First-principles data

With DFT (PBEsol), we obtain for polar o-HfO₂ with 3.12% of the cations replaced by Ca and 1.56% of the O sites left vacant as compensation ((111)-oriented film at -3% biaxial strain, single Hf₃₁CaO₆₃ special quasirandom structure, lowest unconstrained polarization-switching path found for 32 formula units) (remark: not checked against measurements; the path passes a structure below both polar states) a barrier height for polarization switching of 22.4 meV per formula unit.
Calculations on cation-deficient wurtzite Al₀.₇₅Sc₀.₂₅N with 2.08% of cation sites vacant to compensate Hf on 6.25% of cation sites (stress-free, single Al₃₂Sc₁₂Hf₃N₄₈ special quasirandom structure, collective polarization reversal through the hexagonal-BN-like intermediate) with r2SCAN meta-GGA (remark: not checked against measurements) yield a barrier height for polarization switching of 93.2 meV per formula unit, a ΔE(reversed − initial), same dopant site occupancy of 9.0 meV per formula unit and a P_sp (half the switching charge along c) of 102.7 μC cm⁻².
Calculations on Ca and Si co-doped wurtzite AlN (8.33% and 8.33% of cation sites, respectively) ((0001)-oriented film at +1% biaxial strain, single Al₄₀Ca₄Si₄N₄₈ special quasirandom structure, lowest unconstrained polarization-switching path found for 48 formula units) with DFT (PBEsol) (remark: not checked against measurements) yield a barrier height for polarization switching of 73.5 meV per formula unit.
Calculations on polar o-HfO₂ with 6.25% of the cations replaced by Al and 1.56% of the O sites left vacant as compensation ((111) thin film, in-plane biaxial strain -2%, one Hf₃₀Al₂O₆₃ quasirandom supercell, homogeneous ferroelectric switching with the path passing through the tetragonal polymorph) with DFT (PBEsol) (remark: not checked against measurements; the polar phase is strongly distorted; the tetragonal structure is distorted) yield a barrier height for polarization switching of 37.1 meV per formula unit, a ΔE(reversed − initial), same dopant site occupancy of 31.9 meV per formula unit and a P_sp (half the switching charge along c) of 40.9 μC cm⁻².
Calculations on polar o-Hf₀.₅Zr₀.₅O₂ with 3.12% of the cations replaced by Mg and 1.56% of the O sites left vacant as compensation (film orientation (111), biaxial strain -3%, one Zr₁₆Hf₁₅MgO₆₃ SQS, switching path: uniform, polar ↔ spacer layer swap) with DFT (PBEsol) (remark: not checked against measurements) yield a barrier height for polarization switching of 34.0 meV per formula unit, a ΔE(reversed − initial), same dopant site occupancy of 30.2 meV per formula unit and a P_sp (half the switching charge along c) of 52.8 μC cm⁻².
Calculations on polar o-HfO₂ with 12.5% of the cations replaced by Al and 3.12% of the O sites left vacant as compensation (stress-free, one Hf₂₈Al₄O₆₂ SQS, most favourable unconstrained ferroelectric reversal path identified in a cell of 32 f.u.) with DFT (PBEsol) (remark: not checked against measurements; a more distorted form of the stress-free polar phase is lower) yield a barrier height for polarization switching of 69.2 meV per formula unit.
With r2SCAN meta-GGA, we obtain for wurtzite GaN with Sc on 25% of the cation sites, with the dopants filling adjacent basal planes in turn (stress-free, Ga36Sc12N48 cell, uniform polarization reversal through the layered hexagonal structure) (remark: not checked against measurements) a barrier height for polarization switching of 324.2 meV per formula unit and a ΔE(reversed − initial), same dopant site occupancy of 0.0 meV per formula unit.
With DFT (PBEsol), we obtain for Na-doped wurtzite Zn₀.₆₇Mg₀.₃₃O with 4.17% cation substitution and compensating O vacancies on 2.08% of O sites (stress-free, single Zn₃₀Mg₁₆Na₂O₄₇ special quasirandom structure, collective polarization reversal through the hexagonal-BN-like intermediate) (remark: not checked against measurements) a barrier height for polarization switching of 48.2 meV per formula unit, a ΔE(reversed − initial), same dopant site occupancy of 4.8 meV per formula unit and a P_sp (half the switching charge along c) of 77.4 μC cm⁻².
With DFT (PBEsol), we obtain for Y,Sc-codoped polar orthorhombic (Pca2_1) ZrO₂ with Y on 3.12% and Sc on 3.12% of the cation sites and compensating vacancies on 1.56% of the O sites (fully relaxed, one Zr₃₀YScO₆₃ SQS, uniform switching through the tetragonal P4_2/nmc structure) (remark: not checked against measurements) a barrier height for polarization switching of 31.0 meV per formula unit, a ΔE(reversed − initial), same dopant site occupancy of 7.5 meV per formula unit and a P_sp (half the switching charge along c) of 49.9 μC cm⁻².
With DFT-LDA, we obtain for Gd,Ce-codoped polar orthorhombic (Pca2_1) Hf₀.₅Zr₀.₅O₂ with Gd on 6.25% and Ce on 3.12% of the cation sites and compensating vacancies on 1.56% of the O sites (zero stress, single Zr₁₅Hf₁₄Gd₂CeO₆₃ SQS, homogeneous polarization switching via Pbcm, O ions crossing the cation planes) (remark: not checked against measurements) a barrier height for polarization switching of 142.6 meV per formula unit, a ΔE(reversed − initial), same dopant site occupancy of 18.4 meV per formula unit and a P_sp (half the switching charge along c) of 68.0 μC cm⁻².
Calculations on Ga-doped wurtzite Al₀.₇₅Sc₀.₂₅N with Ga on 8.33% of cation sites ((0001)-oriented film at 0% biaxial strain, single Al₃₂Sc₁₂Ga₄N₄₈ special quasirandom structure, lowest unconstrained polarization-switching path found for 48 formula units) with DFT-LDA (remark: not checked against measurements) yield a barrier height for polarization switching of 76.1 meV per formula unit.
Calculations on Ce-alloyed polar Pca2₁ HfO₂ with Ce on 18.8% of cation sites (zero stress, single Hf₂₆Ce₆O₆₄ SQS, homogeneous polarization switching via Pbcm, O ions crossing the cation planes) with DFT (PBEsol) (remark: not checked against measurements) yield a barrier height for polarization switching of 148.3 meV per formula unit, a ΔE(reversed − initial), same dopant site occupancy of 1.2 meV per formula unit and a P_sp (half the switching charge along c) of 73.8 μC cm⁻².
Calculations on Zn and Si co-doped wurtzite AlN (8.33% and 8.33% of cation sites, respectively) ((0001)-oriented film at 0% biaxial strain, single Al₄₀Zn₄Si₄N₄₈ special quasirandom structure, lowest unconstrained polarization-switching path found for 48 formula units) with HSE06 on r2SCAN+rVV10 geometries (remark: not checked against measurements) yield a barrier height for polarization switching of 87.3 meV per formula unit.
With DFT-LDA, we obtain for polar orthorhombic (Pca21) ZrO2 with La on 6.25% of the cation sites and compensating vacancies on 1.56% of the O sites, with the dopants filling adjacent cation planes in turn, normal to the polar phase's b axis (stress-free, Zr30La2O63 cell, uniform polarization reversal through the tetragonal structure) (remark: not checked against measurements) a barrier height for polarization switching of 36.5 meV per formula unit, a ΔE(reversed − initial), same dopant site occupancy of 21.1 meV per formula unit and a P_sp (half the switching charge along c) of 49.0 μC cm⁻².
Calculations on La-doped wurtzite Al₀.₆₇Sc₀.₃₃N with La on 8.33% of cation sites (stress-free, one Al₂₈Sc₁₆La₄N₄₈ SQS, most favourable unconstrained ferroelectric reversal path identified in a cell of 48 f.u.) with r2SCAN+rVV10 (remark: not checked against measurements) yield a barrier height for polarization switching of 58.4 meV per formula unit.
With r2SCAN+rVV10, we obtain for polar o-ZrO₂ with 18.8% of the cations replaced by Sc and 4.69% of the O sites left vacant as compensation (zero stress, single Zr₂₆Sc₆O₆₁ SQS, homogeneous polarization switching via Pbcm, O ions crossing the cation planes) (remark: not checked against measurements; a more distorted form of the stress-free polar phase is lower) a barrier height for polarization switching of 136.8 meV per formula unit, a ΔE(reversed − initial), same dopant site occupancy of 9.0 meV per formula unit and a P_sp (half the switching charge along c) of 68.5 μC cm⁻².
Calculations on Cr-doped wurtzite AlN with Cr on 16.7% of cation sites (stress-free, single Al₄₀Cr₈N₄₈ special quasirandom structure, collective polarization reversal through the hexagonal-BN-like intermediate) with r2SCAN meta-GGA (remark: not checked against measurements; an electronic state is unsure) yield a barrier height for polarization switching of 122.0 meV per formula unit, a ΔE(reversed − initial), same dopant site occupancy of 2.9 meV per formula unit and a P_sp (half the switching charge along c) of 126.2 μC cm⁻².
With DFT (PBEsol), we obtain for La-doped wurtzite Al₀.₇₅Sc₀.₂₅N with La on 8.33% of cation sites (stress-free, single Al₃₂Sc₁₂La₄N₄₈ special quasirandom structure, collective polarization reversal through the hexagonal-BN-like intermediate) (remark: not checked against measurements) a barrier height for polarization switching of 138.3 meV per formula unit, a ΔE(reversed − initial), same dopant site occupancy of 20.5 meV per formula unit and a P_sp (half the switching charge along c) of 109.2 μC cm⁻².
With DFT (PBEsol), we obtain for polar orthorhombic (Pca21) ZrO2 with Y on 6.25% of the cation sites and Ta on 6.25% of the cation sites (stress-free, one quasi-random Zr28Y2Ta2O64 cell, lowest unconstrained path found for polarization reversal in 32 formula units) (remark: not checked against measurements) a barrier height for polarization switching of 31.7 meV per formula unit.
Calculations on La-doped wurtzite GaN with La on 8.33% of cation sites ((0001) thin film, in-plane biaxial strain -2%, one Ga₄₄La₄N₄₈ quasirandom supercell, homogeneous ferroelectric switching along the path through the planar h-BN-like configuration) with r2SCAN meta-GGA (remark: not checked against measurements) yield a barrier height for polarization switching of 526.8 meV per formula unit, a ΔE(reversed − initial), same dopant site occupancy of 0.8 meV per formula unit and a P_sp (half the switching charge along c) of 134.2 μC cm⁻².
Calculations on polar o-HfO₂ with 3.12% of the cations replaced by Mg and 1.56% of the O sites left vacant as compensation (film orientation (111), biaxial strain +3%, one Hf₃₁MgO₆₃ SQS, switching path: uniform, polar ↔ spacer layer swap) with HSE06 on r2SCAN+rVV10 geometries (remark: not checked against measurements; may be too low, as this method's own top may lie elsewhere; another path to the same state is lower) yield a barrier height for polarization switching of 17.6 meV per formula unit.
With r2SCAN+rVV10, we obtain for wurtzite GaN with Mg on 16.7% of the cation sites and Si on 16.7% of the cation sites (stress-free, one quasi-random Ga32Mg8Si8N48 cell, lowest unconstrained path found for polarization reversal in 48 formula units) (remark: not checked against measurements) a barrier height for polarization switching of 103.6 meV per formula unit.
With HSE06 on r2SCAN+rVV10 geometries, we obtain for Hf₀.₅Zr₀.₅O₂ in the polar orthorhombic Pca2_1 phase (film orientation (111), biaxial strain -3%, one Hf₁₆Zr₁₆O₆₄ SQS, switching path: uniform, polar ↔ spacer layer swap) (remark: not checked against measurements) a barrier height for polarization switching of 20.5 meV per formula unit.
Calculations on Ce-alloyed polar Pca2₁ Hf₀.₅Zr₀.₅O₂ with Ce on 6.25% of cation sites ((111) layer under equibiaxial strain of +2%, one Hf₁₅Zr₁₅Ce₂O₆₄ special quasi-random cell, domain-wall-free switching through Pbcm with oxygen displaced across the cation layers) with r2SCAN meta-GGA (remark: not checked against measurements) yield a barrier height for polarization switching of 171.9 meV per formula unit, a ΔE(reversed − initial), same dopant site occupancy of -6.6 meV per formula unit and a P_sp (half the switching charge along c) of 74.1 μC cm⁻².